First-principles data

orthorhombic CaHfO3 [Pnma], +1.5% biaxial strain in the (100) plane by PET-OMat-S (machine-learned potential) → mean atomic volume 13.2 Å³/atom
Cu$_2$AgGe [#6] by SevenNet-l3i5 (machine-learned potential) → mean atomic volume 14.7 Å³/atom